Calculated properties

Crystal  Symmetry  Case  Theory  Remark  Result
BiPdSbO6  P-31c  -  r²SCAN + SOC  The undoped crystal's own electrons and holes change the coefficient by 10 μV/K or more up to 10¹⁸ per cm³ at 900 K, and the second set's often at heavier doping and lower temperature too. Those values hang on the gap, and on giving electrons and holes the same relaxation time. r2SCAN usually makes a gap too narrow. HSE06 gives these bands a gap of 2.10 eV  undoped conductivity over relaxation time (600 K) 3.2e-05 ×10¹⁸ per Ω m s
film of trigonal Ta2C(10-10) on α-BiNbO4(110)  -  -  r²SCAN+rVV10 with HSE06 band edges  this method failed a lab check: a barrier's change between two metals on one substrate  electron barrier 0.51 eV
ZnO  P6_3mc  -  r²SCAN + SOC  The undoped crystal's own electrons and holes change the coefficient by 10 μV/K or more up to 10¹⁸ per cm³ at 900 K, and the second set's often at heavier doping and lower temperature too. Those values hang on the gap, and on giving electrons and holes the same relaxation time. r2SCAN usually makes a gap too narrow. HSE06 gives these bands a gap of 2.45 eV  undoped conductivity over relaxation time (600 K) 8.8e-05 ×10¹⁸ per Ω m s
Fe2SiO4  R-3  at 300 K  r²SCAN+U  -  frequency below which heat is carried in 100 nm grains (50%) 118 cm-1; frequency below which heat is carried in 100 nm grains (90%) 291 cm-1
Ba2MgB6O12  R-3  T = 600 K  r2SCAN meta-GGA  -  frequency below which heat is carried (90%) 179 cm-1
CeMoF6  P312  -  HSE06 hybrid DFT  -  calculated least direct gap 4.60 eV
AlTe  P6_3/mmc  hole carriers  r²SCAN + SOC  The undoped crystal's own electrons and holes change the coefficient by 10 μV/K or more up to 10¹⁸ per cm³ at 900 K, and the second set's often at heavier doping and lower temperature too. Those values hang on the gap, and on giving electrons and holes the same relaxation time. r2SCAN usually makes a gap too narrow. HSE06 gives these bands a gap of 1.38 eV  Seebeck coefficient at 900 K (doping 1e+21 per cm³) 50 μV/K
Ca3Ce2NpN6  C2/m  -  r2SCAN meta-GGA  -  mean Bader basin volume (Ca) 12.6 Å³; mean Bader basin volume (Ce) 16.7 Å³; mean Bader basin volume (Np) 17.1 Å³; mean Bader basin volume (N) 16.4 Å³